Computed values

At the vdW-DF-cx level, a two-dimensional structure of MgI<sub>2</sub> (in-plane uniaxial ε = -0.8%, ⊥ shortest lattice translation) shows an ionization potential (IP) of 6.20 eV.

According to optB88-vdW, a two-dimensional structure of GeSb<sub>2</sub>S<sub>4</sub> (both in-plane lattice constants changed by -0.5%) (remark: doubtful) has an ionization potential (IP) of 5.17 eV.

According to DFT-LDA, a two-dimensional structure of ZrSeTe (remark: doubtful) has an ionization potential (IP) of 5.56 eV.

At the WC level, a two-dimensional structure of Sn<sub>3</sub>S<sub>2</sub>Se<sub>4</sub> (remark: doubtful) shows an ionization potential (IP) of 6.28 eV.

According to HSE06 hybrid DFT, a two-dimensional structure of ordered Hg<sub>0.5</sub>Zn<sub>0.5</sub>Br<sub>2</sub> (keeping the HgZnCl<sub>4</sub> lattice) has an ionization potential (IP) of 7.36 eV.

At the DFT-LDA level, a sheet of In2SeS (+2% biaxial strain in its plane) (remark: doubtful) shows an ionization potential (IP) of 6.33 eV.

According to HSE06@PBE, a two-dimensional structure of BiSbTe<sub>3</sub> (both in-plane lattice constants changed by -0.75%) has an ionization potential (IP) of 5.17 eV.

At the DFT (PBE) level, a sheet of CdNiCl4 shows an ionization potential (IP) of 6.95 eV.

At the HSE06@PBE level, a two-dimensional structure of ordered W<sub>0.5</sub>Mo<sub>0.5</sub>Se<sub>2</sub> (in-plane uniaxial ε = -0.75%, ⊥ shortest lattice translation) shows an ionization potential (IP) of 5.32 eV.

At the DFT (PBEsol) level, a two-dimensional structure of GaBCO (keeping the AlBCO lattice) (remark: doubtful) shows an ionization potential (IP) of 6.07 eV.

According to HSE06@PBE, a two-dimensional structure of ordered WS<sub>0.5</sub>Se<sub>1.5</sub> (in-plane uniaxial ε = +0.8%, ⊥ shortest lattice translation) (remark: doubtful) has an ionization potential (IP) of 5.56 eV.

According to r2SCAN meta-GGA, a two-dimensional structure of TlI has an ionization potential (IP) of 5.48 eV.

According to DFT-LDA, a sheet of HfZr3Se6S2 has an ionization potential (IP) of 5.82 eV.

At the rev-vdW-DF2 level, a sheet of GeSSe (on the lattice of SnSSe) (remark: doubtful) shows an ionization potential (IP) of 7.04 eV.

At the HSE06@PBE level, a two-dimensional structure of InS shows an ionization potential (IP) of 6.83 eV.

According to HSE06@PBE, a two-dimensional structure of SnMgO<sub>2</sub> (both in-plane lattice constants changed by -2%) has an ionization potential (IP) of 5.79 eV.

According to DFT (PBEsol), a two-dimensional structure of ordered W<sub>0.5</sub>Mo<sub>0.5</sub>Te<sub>2</sub> has an ionization potential (IP) of 4.82 eV.

According to HSE06@PBE, a two-dimensional structure of Sb<sub>2</sub>SeTe<sub>2</sub> (both in-plane lattice constants changed by +1%) (remark: doubtful: the step to a band edge, which was taken from another method's bands, may not hold here) has an ionization potential (IP) of 5.84 eV.

According to HSEsol, a two-dimensional structure of Sn<sub>3</sub>V<sub>2</sub>O<sub>8</sub> (both in-plane lattice constants changed by +3.6%) has an ionization potential (IP) of 6.35 eV.

At the LAK level, a two-dimensional structure of BN shows an ionization potential (IP) of 6.05 eV.

According to HSE06@PBE, a two-dimensional structure of ordered InTe<sub>0.25</sub>Se<sub>0.25</sub>S<sub>0.5</sub> (in-plane uniaxial ε = -2%, ⊥ shortest lattice translation) (remark: doubtful) has an ionization potential (IP) of 6.36 eV.

At the DFT (PBEsol) level, a two-dimensional structure of ordered SnS<sub>1.25</sub>Se<sub>0.75</sub> (both in-plane lattice constants changed by +2.4%) (remark: doubtful) shows an ionization potential (IP) of 6.33 eV.

At the HSE06 hybrid DFT level, a two-dimensional structure of PbSe shows an ionization potential (IP) of 4.68 eV.

At the DFT-LDA level, a two-dimensional structure of Sb<sub>2</sub>STe<sub>2</sub> (both in-plane lattice constants changed by +0.75%) (remark: doubtful) shows an ionization potential (IP) of 5.08 eV.